amorphous InGaZnO4 (cooled at 270 K/ps), O atom (bonded to 1 In, 1 Ga and 1 Zn; 3.19 Å from the defect) at interstitial H (charge +1; as a hydroxyl; nearest metals Ga at 2.5 Å, Zn at 2.5 Å, Ga at 2.7 Å, Ga at 3.4 Å and In at 3.4 Å)
functional: LAK on r²SCAN geometries
remark: such values missed their lab check; a learned potential made the glass
¹⁷O quadrupole coupling C_Q (eQV_zz/h): 4.81 MHz

α-quartz SiO2 in P3221, N on O's site, charge 0, spin 1/2, about C1 symmetry, nucleus: O with 2 Si at 1.61 Å, 2.66 Å from the atom with the most spin
functional: HSE06
principal component of A(¹⁷O) with the smallest absolute value: -7.16 MHz
principal component of A(¹⁷O) with the second-largest magnitude: -7.37 MHz
¹⁷O principal hyperfine coupling constant (largest in magnitude): -21.5 MHz
A_iso^core(¹⁷O): 3.48 MHz

SiF(NH2) + F⁻ channel of DEA to gaseous SiF2(NH2)
functional: CCSD(T)//ωB97X-D3(BJ)
remark: not checked against measurements
0 K thermochemical threshold energy: 1.18 eV

bulk crystalline MgF2 in P42/mnm, etch reaction MgF2(s) + HCl(g) → MgFCl(g) + HF(g)
functional: rev-vdW-DF2//r²SCAN+rVV10
remark: only r2SCAN+rVV10 has a lab check's verdict
overall reaction energy per removed atom: 3.68 eV

scission of surface-bound CC(O)CHCO into surface-bound CHC(C)O and CO on Rh(211)
functional: harmonic transition-state theory on optB88-vdW//rev-vdW-DF2
remark: the same calculation in rev-vdW-DF2 missed its lab check on barriers
log10 of the forward rate coefficient in s⁻¹ at 200 °C: 8.6
log10 of the forward rate coefficient in s⁻¹ at 300 °C: 9.6
log10 of the forward rate coefficient in s⁻¹ at 400 °C: 10.3
log10 of the reverse reaction rate per site in s⁻¹ at unit coverages and 300 °C: 0.9

Si(110) surface with its remaining dangling bonds terminated by H, reaction Si2H5* → SiH* + SiH4(g) (elimination from an adsorbed fragment; the group's SiH3 leaves with one of its own H atoms) at two bonded surface atoms (Ge-Si2H5 and Ge-H), 1.25 nm² slab cell
functional: rev-vdW-DF2//r²SCAN+rVV10
remark: not checked against measurements; no saddle was found
activation energy Ea: 1.81 eV

single H substituting for one O in amorphous In–Zn oxide of composition In:Zn = 1:2, q = -1, H–Zn = 1.62 and 1.63 Å, nearest O at 2.63 Å from H
functional: r2SCAN
remark: a learned potential made the glass; this method's wavenumbers just missed their lab check
ω_max of H (harmonic): 1688 1/cm
net Bader charge of H: -0.40 e

AlN:Mg,Ta (16.7 and 8.33 cat%, respectively), layered hexagonal structure with the layers fixed flat, in-plane lattice fixed to that of wurtzite (0001) at -2% biaxial strain, one Al36Mg8Ta4N48 special quasirandom structure
functional: PBEsol
remark: not checked against measurements
energy above the wurtzite film: 438.1 meV per formula unit

the reaction SiF4* → SiF3* + F* on Si-terminated tetragonal MoSi2(112) precovered with 7.3 Si per nm², 1.24 nm² cell
functional: harmonic transition-state theory on RPBE//rev-vdW-DF2
remark: the search may have missed a lower arrangement of the layer
log10 of the reactive sticking coefficient at 300 °C: -12.8

N2O adsorption on fluorinated β-Ga2O3(010) (2.9 F_t and 8.7 F_br per nm²), non-dissociative adsorption, θ = 0.73 nm⁻²
functional: r²SCAN+rVV10
remark: the surface is metastable, as it has a lower form
Bader net charge on the adsorbed molecule or its fragments: 0.06 e
adsorption-induced vacuum level shift: -0.38 eV

2×1 reconstruction of the clean Ge(001) surface, reaction AsH3(g) → AsH2* + H* (dissociative adsorption) at the two atoms of one dimer (bare Ge and bare Ge), 2.56 nm² slab cell
functional: r²SCAN+rVV10
remark: not checked against measurements
reactant adsorption energy (negative if bound): -0.82 eV
overall reaction energy, from the separated reactants to the product: -1.76 eV

4H-SiC(0001), with one H on each top Si atom, O atom (in OH; bonded to H, and to Si of the surface; donating an H bond to O) of reacted H2O2 (split into OH (with H from the slab, on Si) and H2O (with no bond to the surface)), coverage 1.02 per nm²
functional: r²SCAN+rVV10
remark: other products may be lower
O-H bond distance: 0.98 Å
length of the O-Si bond to the substrate: 1.62 Å
H···O hydrogen-bond length (as donor): 1.75 Å
vertical offset Δz from the highest non-H atom of the pre-adsorption surface: 1.7 Å

GaN(10-10) surface passivated with one fluorine atom on every top-layer gallium and one hydrogen atom on every top-layer nitrogen, etch step *NH + HBr(g) → Br (on 1 Ga) + *NH-H (HBr splitting its H-Br bond), periodic slab with a lateral area of 0.99 nm²
functional: transition-state theory on r²SCAN+rVV10
remark: not checked against measurements
log₁₀ of the barrier-crossing rate (s⁻¹ per free site) from the gas phase at 25 °C and 1 Torr: -20.5
log₁₀ of the barrier-crossing rate (s⁻¹ per free site) from the gas phase at 250 °C and 1 Torr: -10.7
log₁₀ of the barrier-crossing rate (s⁻¹ per free site) from the gas phase at 600 °C and 1 Torr: -5.4
log10 of the elementary-step rate constant in s⁻¹ from the adsorbed state at T = 25 °C: -18.9
log10 of the elementary-step rate constant in s⁻¹ from the adsorbed state at T = 250 °C: -5.8
log10 of the elementary-step rate constant in s⁻¹ from the adsorbed state at T = 600 °C: 1.1

Co(0001) (clean surface), WCl5 adsorbed, lateral cell area: 0.84 nm²
functional: optB88-vdW//r²SCAN+rVV10
remark: not checked against measurements; its electronic state is in doubt
energy change on adsorption of the intact molecule (negative if bound): -3.70 eV

α-Al2O3, complex formed by substitutional silicon on the aluminum site and the oxygen self-interstitial, ground-state configuration in each charge state
functional: HSE06
remark: not checked against measurements
min eig(Pij), elastic dipole tensor, q = -3, EF − E_VBM = 0 (positive for expansion): 5.3 eV
middle eigenvalue of the elastic dipole tensor, charge state -3, EF at the valence band maximum (positive for lattice expansion): 47.1 eV
largest principal value of the elastic dipole tensor in charge state -3 with the Fermi level at the VBM (positive for lattice expansion): 52.7 eV

amorphous Si3N4 with surface densities of 4.3 NH2 and 4.3 NH per nm², reaction NH2* + Hthd → thd* + NH3 (Hthd = 2,2,6,6-tetramethyl-3,5-heptanedione (enol)), lateral cell area: 2.33 nm²
functional: optB88-vdW//r²SCAN+rVV10
remark: r2SCAN+rVV10 missed its lab check on barriers; a higher saddle may lie on the way; its edge-sharing tetrahedra may be unusually reactive; one patch of a glass that a learned potential made; the slab has a lower form
transition-state energy relative to the adsorbed state: 1.00 eV
ΔE‡ relative to the separated reactants: -0.03 eV

F transfer from Al(CH3CH(CH2)CH3)3F* to the Al/Rh-terminated RhAl(110) surface to give Al(CH3CH(CH2)CH3)3* and F*
functional: rev-vdW-DF2
d(Al–F) at the transition state for the bond being cleaved: 2.79 Å
transition-state imaginary-mode wavenumber with immobile slab atoms, sign dropped: 54 1/cm
transition-state net Bader charge of the adsorbate: -0.84 e
ΔE_ZPE‡ for the forward reaction: -0.07 eV

amorphous SiCN:H with a hydrogen content of 39 at.% (simulation cell Si36N22C28H54), reaction Si-CH3 + HF → Si-F + CH4 of one molecule with one Si-CH3 bond, a single typical 1.86 Å bond between the attacked Si (bound to 3 N, 1 C) and the leaving C (bound to 3 H, 1 Si, angles to the bond 109°, 112°, 113°)
functional: transition-state theory on r²SCAN+rVV10
remark: not checked against measurements; the glass is a bond-switching model; may be several orders of magnitude too high; no tunnelling or back reaction
log10 of the first-order rate constant in s⁻¹ at 25 °C for a molecule adjacent to the bond: -17.2
log10 of the reaction rate per bond in s⁻¹ at 25 °C, in equilibrium with the gas at 1 bar: -17.2

gas-phase reaction As(NiPr2)3 → As(NHiPr)(NiPr2)2 + propene
functional: transition-state theory on r²SCAN-D4//PBE0-D3(BJ)
remark: not checked against measurements
log10 of the high-pressure-limit rate constant in s⁻¹ at 200 °C: -14.0
log10 of the high-pressure-limit rate constant in s⁻¹ at 300 °C: -9.2
log10 of the high-pressure-limit rate constant in s⁻¹ at 400 °C: -5.8

wurtzite ZnO in P63mc, Er on Zn's site, with the pure elements as reservoirs
functional: HSE06
remark: the guest's 4f shell is frozen; not checked against measurements
defect formation energy with EF halfway between the VBM and CBM: -4.71 eV
stable charge state q at midgap EF: 1 e
charge-state +1 formation energy (EF at the VB maximum): -5.98 eV

anatase TiO2, substitutional iron on the titanium site, ground-state configuration in each charge state
functional: DD-r²SCAN
remark: not checked against measurements
(1-/2-) thermodynamic transition level above the valence band edge: 3.98 eV
∂(ε(-1/-2) − E_VBM)/∂P: 18 meV/GPa
pressure derivative of the (-1/-2) level depth below the conduction-band minimum: -20 meV/GPa

Hf0.5Zr0.5O2 in the polar orthorhombic Pca2_1 structure doped with Si at 3.12% of cation sites and containing uncompensated O vacancies at 1.56% of O sites, 0 GPa, one Zr16Hf15SiO63 quasirandom supercell, lowest of the unconstrained ferroelectric switching paths found, 32 formula units
functional: r²SCAN+rVV10
remark: not checked against measurements; the saddle is unconfirmed; a path that begins at a vacancy wasn't tried
switching barrier Eb: 55.6 meV per formula unit

Zn_Sc in Al3Sc(111) (Al/Sc-terminated, site depth 4.9 Å)
functional: BEEF-vdW on rescaled rev-vdW-DF2 geometries
remark: the same calculation in rev-vdW-DF2 missed its lab check on pure metals
formation energy of substitutional Zn on the Sc site (referenced to the elemental solids): 2.73 eV

bare W(110), reaction Hf(NMe2)4 → C8H23HfN4* + H* (by C-H scission; Hf(NMe2)4 = tetrakis(dimethylamido)hafnium) at a full inhibitor layer of trichloro(propyl)silane (bound by Si(nPr)Cl3 → SiC3H7* + 3 Cl*; 1.3 per nm²), less one molecule per cell,, 1.48 nm² cell, gas at 10 Pa
functional: transition-state theory on r²SCAN+rVV10
remark: not checked against measurements; the inhibitors move aside, over an unknown barrier; with estimated vibrations
activation energy of the reaction from the adsorbed state, from the local Arrhenius slope at 250 °C: 0.39 eV
log10(A / s⁻¹) for the reaction from the adsorbed state at 250 °C: 13.1
log k (base 10, k in s⁻¹) for the surface reaction from the adsorbed state at 250 °C: 9.3
decadic logarithm of the reverse reaction rate constant, k in s⁻¹, at 250 °C: 2.6
log10 of the fraction of impinging molecules that react at 250 °C: 0.0